Calculated properties

We ran LDA on r²SCAN+rVV10 geometries on a free-standing (001) film of 6 cation layers cut from tetragonal (P42/nmc) ZrO2 (indexed on a 3.6 × 3.6 × 5.2 Å cell, bare) (remark: not checked against measurements; it may have no barrier to the lower form; only metastable) and found that its surface formation energy (mean of both faces) is 1.66 J/m2, its energy measured from that of the bulk P21/c monoclinic structure is 502.1 meV per cation and its absolute value of the vacuum-level discontinuity across the film is 0.00 eV.

When TiO(CH₃CH(CH₃)O) on TiN(100), mixed N/Ti termination is calculated with rev-vdW-DF2, the q_ads (Bader) is -0.43 e, the ΔΦ (after minus before adsorption) at one adsorbate per 1.07 nm² is 0.10 eV and the highest harmonic vibrational frequency of the adsorbate is 3016 cm⁻¹.

When α-quartz SiO₂(0001) with 9.7 F per nm², after adsorption of 1.4 HF per nm² (1.44 nm² cell) is calculated with r²SCAN+rVV10 (remark: a rebuilt layer, which a real surface needn't reach), the vacuum level offset between the modified and unmodified surfaces (modified minus unmodified), referenced to the bulk-like region of the slab is -0.19 eV.

We ran r²SCAN+rVV10 on the reaction Co* + 2 Cl* + 2 THF(g) → CoCl2(THF)2(g) at the added Co atom (originally bonded to 4 Cl) on CoCl2(10-14) with one added CoCl2 unit (1.49 nm² cell) (remark: not checked against measurements) and found that its energy of the overall reaction per atom removed is -0.69 eV.

When an interstitial Zn atom (Znᵢ) in Mo₃Si [Pm-3n] is calculated with RPBE on r²SCAN geometries (remark: not checked against measurements), the heat of solution of Zn from bulk zinc is 5.76 eV.

We ran PBEsol on r²SCAN geometries on vacancy-mediated migration of Y in AlNi [Pm-3m] (starting from Y on Ni's site and a vacancy of Ni, whose lowest pair has Y moved to Al's site) (remark: not checked against measurements; may not be converged with the cell's size; the host rearranges differently round the pair and the lone vacancy) and found that its vacancy–solute binding energy, positive for attraction is 0.49 eV.

When an O atom (of a hydroxyl; neighbours Zn at 2.02 Å (which has 4 O), Zn at 2.13 Å (5 O), In at 2.24 Å (6 O); H at 0.982 Å; 0.98 Å from the defect) at interstitial H (charge +1; as a hydroxyl; nearest metals Zn at 2.3 Å, In at 2.6 Å, In at 2.6 Å, Zn at 2.6 Å and In at 2.9 Å) in amorphous In-Zn-O with In:Zn = 2:1 (1 eV broadening, energy scale calibrated to ZnO's measured peak) is calculated with LAK with a full core hole on r²SCAN geometries (remark: not checked against measurements; a learned potential made the glass), the O K-edge XANES peak height (absolute cross section, peak 1 of 2) is 1.50 Mb and the O K-edge XAS intensity at the top of peak 2 of 2 (as a cross section) is 0.87 Mb.

When Ni on In's site at the In core of the 90° Shockley partial in InP [F-43m] (Burgers vector 1/6⟨112⟩, line along ⟨110⟩, glide plane (111), core structure: glide set, with the double-period reconstruction, one defect per 16.7 Å of line) is calculated with DFT-r2SCAN (remark: this method missed its lab check in Si; includes the potential of a charged line, which depends on the cell), the E_bind to the dislocation, positive when bound, E_F at 64% of E_g from the valence band maximum, q_core = +2 and q_bulk = -1 is 0.62 eV.

We ran DFT-PBEsol on a 2-atom Pt cluster on the β-Si₃N₄(10-10) surface with NH₂ and NH groups at 4.5 and 4.5 per nm², respectively (lowest form found, unreacted with the surface) (remark: the same calculation in r2SCAN+rVV10 missed its lab check; may include a change of the surface itself; a lower flat form between the capping groups may have been missed; the program warned about an electronic state) and found that its E_bind per atom, free-atom reference (positive = stable) is 3.58 eV.

We ran optB88-vdW//rev-vdW-DF2 on the reaction Rh(EtCp)(cod)* → Rh(cyclo[CH2CH2CHCHCH2CHCHCH])(EtCp)* + H* on Rh(211) precovered with 1.1 (EtCp) per nm² (1.78 nm² cell, cod: 1,5-cyclooctadiene) (remark: the same calculation in rev-vdW-DF2 missed its lab check on clean surfaces' barriers) and found that its apparent activation energy relative to the gas-phase reactant is -1.76 eV and its transition-state destabilization relative to the clean surface, both energies referenced to the gas (positive = less stable) is 0.86 eV.

When Sn replacing Ga paired with Cd replacing Ga (SnGa–CdGa) in alpha-GaN (in its lowest form at each charge) is calculated with DD-r²SCAN (remark: not checked against measurements), the lowest principal value of the force dipole tensor at defect charge q = +1, Fermi level at the top of the valence band (positive when it dilates the crystal) is 14.1 eV, the second-largest principal value of the elastic dipole tensor P_ij at q = +1 with the Fermi level at the valence band edge (positive sign for expansion) is 22.8 eV and the P_1 in the +1 charge state for E_F = E_v (elastic dipole principal values ordered P_1 ≥ P_2 ≥ P_3, positive for dilatation of the crystal) is 23.5 eV.

We ran DFT-PBEsol on Ta hopping between interstitial positions in HfO₄Si [I4₁/amd] (path: the lowest for long-range travel along one line, charge +2) (remark: a rival form or path lies close; the supercell may bias an open shell's anisotropy; not checked against measurements) and found that its slope of migration energy vs. tensile biaxial strain in the (001) plane is -115 meV/%, its lowest (signed) strain coefficient of the migration energy among orientations, under uniaxial tension along [100] is -57 meV/% and its upper limit over orientations of the slope of hopping barrier versus tensile strain, uniaxial loading along [100] is -52 meV/%.

We ran r²SCAN + Landauer transport on Cu at the Al site of the Σ11 (113) symmetric tilt grain boundary about [1-10] in L1₂ Al₃Sc (0.9 solute atoms per nm²) (remark: this method missed its lab check on pure metals' clean boundaries; the solute hardly binds there; the solute's site lies off the boundary plane; may not be converged) and found that its added area-specific resistance vs. the undoped boundary is 0.050 fΩ m², its AR is 1.79 fΩ m², its mean electron reflection probability is 50.6 % and its G/A (Landauer) is 0.2830 ×10¹⁵ S/m².

When P replacing Al (PAl) in corundum (Al₂O₃) (charge -4, C1 symmetry) is calculated with RPBE at r²SCAN's lattice, the shortest P–O bond length at the defect is 1.837 Å.

We ran r²SCAN molecular dynamics on one impact of a neutral 25 eV Ne atom on free sheet of graphene (incident along the normal, aimed at a point 0.1 Å from the highest C atom, on a line that passes 0.10 Å from C at the top and 1.36 Å from C at the top, slab at 0 K, depths below the host's highest atom, negative above it) (remark: one trajectory, not a mean) and found that its kinetic energy of the substrate at t = 51.8 fs is 10.86 eV and its kinetic energy of the substrate at t = 92 fs is 11.90 eV.

When the gas-phase dissociative ionization e⁻ + NbCl4(OtBu) → NbCl4⁺ + OtBu + 2 e⁻ is calculated with B2GP-PLYP-D3(BJ)//ωB97X-D3(BJ) (remark: not checked against measurements), the thermodynamic threshold energy at 0 K is 11.35 eV.

When gaseous SnH2(NMe2)2 (name: bis(dimethylamido)dihydridotin) is calculated with binary-encounter-Bethe (BEB) theory on Hartree-Fock orbitals with an ωB97M-V threshold (remark: this method missed its lab check), the peak electron-impact total ionization cross section (TICS) is 20.1 Å².

When Ca on Hf's site next to Nb on Hf's site in monoclinic HfO2 [P21/c] (charge 0, spin 1/2, about C1 symmetry, nucleus: Hf with 7 O at 2.04 to 2.20 Å, 2.09 Å from the atom with the most spin) is calculated with r²SCAN on HSE06 geometries (remark: this charge is never the stable one; the isotropic part lacks core polarization), the Hf-177 isotropic HFCC is -21.6 MHz and the axial part (A∥ − A_iso)/2 of the ¹⁷⁷Hf hyperfine tensor is -0.72 MHz.

We ran DFT-r2SCAN on a free-standing 0.72 nm thick (100) film of Ta2Si [I4/mcm] (7 atomic layers, both faces Si-terminated) and found that its N(E_F) is 0.671 states/(eV atom).

When an interface-adjacent O vacancy for o-HfO₂(100) on a-Al₂O₃ (2.8 Å into the orthorhombic HfO2 from interface 2, at a site bonded to 4 Hf) is calculated with DFT-HSE06 (remark: one site in one model), the net spin polarization N↑ − N↓ in charge state +1 is 1 μB, the smallest Hf-Hf interatomic distance across the vacant site (charge state +1) is 3.36 Å and the Hirshfeld spin moment of the Hf atom carrying the most spin, charge state +1 is 0.21 μB.

When Pt replacing Zr (PtZr) in ordered Hf₀.₅Zr₀.₅O₂ [P2₁] (an ordered alloy) is calculated with G0W0@r²SCAN + r²SCAN relaxation energies (remark: spin-orbit coupling matters here, and is left out; less sure for a partly filled d or f shell; the host's gap may be too narrow; not converged with the cell's size; not checked against measurements), the (+1/0) CTL above the VBM is 0.96 eV, the (0/-1) CTL above the VBM is 2.82 eV, the (-1/-2) CTL above the VBM is 2.97 eV and the (-2/-4) CTL above the VBM is 4.11 eV.

We ran HSE06 on r²SCAN geometries on an O atom (bonded to 1 In, 1 Ga and 1 Zn; 3.16 Å from the defect) at an O vacancy holding one H (charge +1; as H on metal; the missing O was bonded to 4 In; nearest metals In at 2.0 Å, In at 2.2 Å, In at 2.2 Å, In at 2.3 Å and Ga at 3.3 Å) in amorphous mixed oxide of indium, gallium and zinc in the atomic proportions 3:2:1 (remark: such values missed their lab check; a learned potential made the glass) and found that its ¹⁷O quadrupolar coupling constant C_Q is 4.36 MHz.

We ran transition-state theory on r²SCAN+rVV10 on the reaction Sn-O + H2O → Sn-OH + H-O of one molecule with one Sn-O bond in amorphous SnO2 (at one 1.97 Å bond picked for a low product, with the attacked Sn bonded to 5 O, and the leaving O to 2 Sn at an angle of 142° to the bond) (remark: not checked against measurements; a learned potential made the glass; other bonds change too; the search is unsure in glasses with a metal; the attacked bond doesn't fully break; no tunnelling or back reaction) and found that its log10 of the rate constant in s⁻¹ from the pre-reaction complex at 400 °C is 10.3, its decadic logarithm of the rate in s⁻¹, normalised per bond, with the dissolved molecules in equilibrium with 1 bar of gas at 400 °C is 7.3, its log10 of the rate constant in s⁻¹ from the pre-reaction complex at 900 °C is 11.4 and its decadic logarithm of the rate in s⁻¹, normalised per bond, with the dissolved molecules in equilibrium with 1 bar of gas at 900 °C is 6.1.

When the reaction Si-O + HBr → Si-Br + H-O of one molecule with one Si-O bond in amorphous SiO2 with one OH group to six Si (modelled as Si36O75H6) (at one 1.61 Å bond picked as typical, with the attacked Si bonded to 4 O, and the leaving O to 2 Si at an angle of 156° to the bond, at the transition state) is calculated with r²SCAN+rVV10 (remark: the glass is a bond-switching model), the imaginary normal-mode frequency with the remainder of the glass matrix immobilized is 152 cm⁻¹, the interatomic distance from the attacked Si center to the leaving-group O is 1.87 Å, the Si–Br distance (attacked atom to the molecule's Br) is 2.80 Å, the interatomic distance between the reacting molecule's Br and the migrating H is 1.99 Å and the O···H distance (leaving atom to transferred atom) is 1.04 Å.

When one Rh atom filling a single W vacancy 1.2 Å beneath the Si-terminated (112) facet of tetragonal-phase WSi₂ is calculated with BEEF-vdW on rescaled rev-vdW-DF2 geometries (remark: the same calculation in rev-vdW-DF2 missed its lab check on pure metals), the Rh_W defect formation energy with chemical potentials from solid Rh and solid W is -0.65 eV and the E_segr from a like site at 5.1 Å depth to this site (negative if exothermic) is -0.75 eV.

We ran optB86b-vdW on a parallel bilayer of GaSe-type AlS on GaS in AbbA CaaC stacking (sites lettered from the bottom, anions in capitals, strained to a common lattice) (remark: not checked against measurements) and found that its valence band maximum with respect to the top-surface vacuum level is -6.138 eV and its E_CBM − E_vac (top side) is -4.290 eV.

We ran DFT-r2SCAN on a Zn atom (bonded to 3 O; to 4 O without the defect; 2.46 Å from the defect) at an O vacancy (charge 0; the missing O was bonded to 5 Zn; nearest metals Zn at 1.7 Å, Zn at 1.8 Å, Zn at 2.0 Å, Zn at 2.1 Å and Zn at 2.5 Å) in amorphous In-Zn-O with In:Zn = 1:2 (remark: such values missed their lab check; a learned potential made the glass; it may ionize in a larger cell) and found that its ⁶⁷Zn quadrupole coupling C_Q (eQV_zz/h) is 53.3 MHz and its asymmetry parameter η of the electric field gradient tensor is 0.33.

When V_Si near the interface in SiO₂/4H-SiC model 3, with SiO₂ on both polar faces (5.8 Å into the 4H-SiC from interface 1, the Si face, (0001), of 4H-SiC against SiO2, at a site bonded to 4 C) is calculated with DFT-HSE06 (remark: one site in one model; the defect moves or rebonds away from this site), the net spin polarization N↑ − N↓ in charge state +1 is 1 μB, the smallest C-C interatomic distance across the vacant site (charge state +1) is 1.54 Å and the Hirshfeld spin moment of the C atom carrying the most spin, charge state +1 is 0.48 μB.

We ran r²SCAN molecular dynamics on the recoil ejection of AlCl from the surface of initially clean Al(110) with 13.3 Cl atoms added per nm² (kick along the outward normal to the group fragment of 1 Al and 1 Cl as a whole with ligands that it shared with its neighbours, which has 6 Al-Al and 1 Cl-Al bonds to the surface and whose Al lies 5.69 Å below the highest atom, 0.90 nm² cell at 0 K, one trajectory after a recoil of 6.039 eV, the departing fragment being the kicked atoms with any ligands that hung on them, less any that have broken away) (remark: may be off, as the trajectory didn't conserve energy well) and found that its inward force on the departing fragment at 643.1 fs is -0.65 eV/Å, its inward force on the departing fragment at 767.77 fs is -1.29 eV/Å, its inward force on the departing fragment at 892.43 fs is 0.13 eV/Å, its inward force on the departing fragment at 1013.2 fs is -0.95 eV/Å, its inward force on the departing fragment at 1017.1 fs is -0.96 eV/Å and its inward force on the departing fragment at 1032.68 fs is -0.70 eV/Å.

We ran DD-PBE0 on HSE06 geometries on an O vacancy paired with F replacing O (VO–FO) in A-type La₂O₃ (charge -3, spin 1, on the O site with 6 La at a mean 2.73 Å and the O site with 4 La at a mean 2.39 Å, about C1 symmetry, nucleus: La with 5 O at 2.35 to 3.01 Å and 1 F at 2.91 Å, with the most spin) (remark: the ground state is unsure) and found that its N↑ − N↓ in the atom's Voronoi cell is 0.357 electrons.

We ran rev-vdW-DF2 with spin-orbit coupling on a bilayer of GaSe-type Ga2SSe (S-Ga-Ga-Se from the bottom) on PtSe2 in AbC BccB stacking (sites lettered from the bottom, anions in capitals, strained to a common lattice) (remark: not checked against measurements) and found that its valence band edge E_v relative to the upper vacuum level (at fractional position 0.17 along the line from Γ to K) is -5.327 eV, its proportion of the valence-band-edge state localised in layer 1 from the bottom is 88 %, its proportion of the valence-band-edge state localised in layer 2 from the bottom is 12 %, its energy of the conduction band bottom at 0.48 of the Γ-to-M distance, measured from the vacuum level above is -4.205 eV, its fraction of the CBM state localized on layer 1 from the bottom is 94 % and its fraction of the CBM state localized on layer 2 from the bottom is 6 %.

When an In atom (bonded to 4 O; to 5 O without the defect; 2.74 Å from the defect) at interstitial H (charge -1; as a hydroxyl; nearest metals Zn at 2.2 Å, Zn at 2.4 Å, In at 2.5 Å, Zn at 2.7 Å and In at 2.7 Å) in amorphous In-Ga-Zn oxide (In:Ga:Zn = 5:1:6) is calculated with DFT-r2SCAN (remark: such values missed their lab check, which had only other elements; a learned potential made the glass; it may ionize in a larger cell; metals trap two of the electrons, and in HSE06 such forms are almost never as stable as charge +1), the C_Q(¹¹⁵In) is 184 MHz and the asymmetry parameter η of the electric field gradient tensor is 0.83.